Computed values

Bi4Ga4CdTe (space group R3m), +3% biaxial strain in the (11-20) plane | GGA-PBEsol (remark: without LO-TO splitting) | top optical phonon: 175 cm⁻¹
CuAuCa2P2 (space group P-6m2), +1% biaxial strain in the (10-10) plane, other dimensions held | GGA-PBEsol (remark: without LO-TO splitting) | top optical phonon: 294 cm⁻¹
Ba4Cl3FAt4 (space group I-42m) | HSE06+D3 (remark: without LO-TO splitting) | top optical phonon: 202 cm⁻¹
magnetite (Fe3O4), +3% uniaxial strain along [001] | GGA-PBEsol (remark: doubtful; without LO-TO splitting) | top optical phonon: 621 cm⁻¹ [lab value: unstrained Fe3O4 (inverse spinel, Fd-3m): highest zone-centre phonon = 668 cm⁻¹ (A1g Raman mode, Raman spectroscopy)]